Simulation summary

When L12 FePd3 (space group Pm-3m, No. 221) (P = 5 GPa) is calculated with PBEsol, the volume is 13.7 Å³/atom.
We ran PBEsol on Co2 Ni3 Pd2 (space group Imm2, No. 44) and found that its volume is 11.7 Å³/atom.
We ran HSE06+D3(BJ) on Pt1 S2 Se2 Ta1 (space group P2/m, No. 10) (P = 4 GPa) and found that its calculated band gap is 0.00 eV.
We ran PBEsol on Nb4 Ru6 Ta3 (space group R-3m, No. 166) and found that its formation energy is -0.21 eV/atom.
When AuPd3 (space group Cmmm) is calculated with PET-OMat-S (machine-learned potential), the bulk modulus is 158 GPa.
When GdRu2Si2 (space group I4/mmm) is calculated with PBEsol+U+SOC, the calculated band gap is 0.00 eV.
When Nb4 W5 (space group P-3m1, No. 164) is calculated with PET-OMAD-S (machine-learned potential), the shear modulus (Hill average) is 75.48 GPa, the Young's modulus (Hill average) is 203.5 GPa, the elastic constant C11 is 322.4 GPa, the elastic constant C12 is 174.1 GPa, the elastic constant C13 is 174.8 GPa and the elastic constant C33 is 320.4 GPa.
When As1 Se4 Tl3 Zn1 (space group P1, No. 1) is calculated with HSE06, the volume is 29.4 Å³/atom.
When P4 Sr1 Zn5 (space group P-3m1, No. 164) is calculated with SOGGA, the volume is 17.8 Å³/atom.
When Cu1 Ge1 Tm1 (space group P6_3mc, No. 186) is calculated with HISS, the density of states within about 0.2 eV of the Fermi level is 0.128 states/eV per atom, the spin polarisation near the Fermi level is 16.53 % and the largest spin moment on one atom is 2.006 μB.
We ran r²SCAN on P2-NaCoO2 (+1.5% shear deformation between [1-100] and [0001]) (remark: doubtful) and found that its mean electron effective mass is 1.14 m_e.
When In3 N2 Sb1 (space group P31m, No. 157) is calculated with r²SCAN, the density of states within about 0.4 eV of the Fermi level is 0.199 states/eV per atom.
We ran PBEsol on As1 Au1 P1 (space group P2_13, No. 198) and found that its formation energy is -0.02 eV/atom.
We ran optB88-vdW on Mo2 S3 Te5 Ti2 (space group P3m1, No. 156) and found that its volume is 24.3 Å³/atom.
We ran r²SCAN on Al6 Cu2 Ni1 Pt1 (space group P3m1, No. 156) (-0.5% biaxial strain parallel to (0001)) and found that its strain normal to the (0001) plane is 0.214 %.
When MgCd2Hg2S5 (space group C2/m) is calculated with r²SCAN, the density of states within about 0.2 eV of the Fermi level is 0.135 states/eV per atom.
We ran PBEsol on Al5 Co1 Ni1 Ti4 (space group Pm, No. 6) (-1% biaxial strain parallel to (010)) and found that its density of states within about 0.4 eV of the Fermi level is 0.604 states/eV per atom, its energy relative to the unstrained cell is 2.344 meV/atom and its mean in-plane stress, positive in tension is -2.553 GPa.
We ran PET-OMAD-S (machine-learned potential) on Co1 P1 Se1 (space group P2_13, No. 198) (lattice fixed to that of CoPS) and found that its shear modulus (Hill average) is 127.3 GPa, its Young's modulus (Hill average) is 323.4 GPa, its elastic constant C11 is 454.6 GPa, its elastic constant C12 is 124.1 GPa, its elastic constant C44 is 106.8 GPa and its Poisson's ratio (Hill average) is 0.270.
When Ag3 Cl1 I2 (space group Imm2, No. 44) is calculated with PET-MAD-S 1.6 (machine-learned potential), the bulk modulus is 23 GPa.
When Ga1 In1 Sb2 (space group P4/mmm, No. 123) (+3% axial strain in the [110] direction) is calculated with LDA (remark: doubtful: the k-mesh, or the interpolation on it, may be too coarse), the energy relative to the unstrained cell is 7.420 meV/atom and the uniaxial stress, positive in tension is 2.872 GPa.
We ran evGW0@r2SCAN on LaSc3As4Se4 (space group Pm) (+1.5% biaxial strain in the (010) plane) and found that its calculated smallest direct gap is 1.012 eV.
When Ca6 F6 O2 S1 (space group P-31m, No. 162) is calculated with r2SCAN+D3(BJ) (remark: doubtful), the hole mass (harmonic mean over directions) is 1.947 m_e.
When Ir3Ge7-type Mo3Sb7 (+1% axial strain in the [001] direction) is calculated with PBEsol, the density of states within about 0.4 eV of the Fermi level is 0.835 states/eV per atom, the energy relative to the unstrained cell is 0.832 meV/atom and the uniaxial stress, positive in tension is 1.240 GPa.
When In1 P1 Te1 Zn1 (space group R3m, No. 160) (lattice fixed to that of ZnInPSe) is calculated with HSE06, the calculated band gap is 1.75 eV.